First-principles data

Within DD-PBE0 on HSE06 geometries, the complex formed by Al incorporated on the Zr sublattice and an O vacancy in monoclinic ZrO2 (No. 14) (charge 0, spin 1/2, on the O site with 3 Zr at a mean 2.09 Å, about C1 symmetry, nucleus: Zr with 7 O at 2.07 to 2.29 Å, 3.4 Å from the atom with the most spin) (remark: hardly checked against measurements for such a metal; the orbital term is left out, and may be large; the isotropic part lacks core polarization) is found to have an axial ⁹¹Zr hyperfine coupling b (A∥ = a + 2b) of 0.47 MHz.
The complex formed by W incorporated on the Hf sublattice and Y incorporated on the Hf sublattice in HfZrO4 (No. 7) (polar orthorhombic phase, Hf and Zr in alternate (001) planes, charge 0, spin 1/2, about C1 symmetry, nucleus: Zr with 7 O at 2.03 to 2.27 Å, 3.49 Å from the atom with the most spin) was studied in PBEsol on HSE06 geometries (remark: hardly checked against measurements for such a metal; the isotropic part lacks core polarization), where its axial ⁹¹Zr hyperfine coupling b (A∥ = a + 2b) equals 0.33 MHz.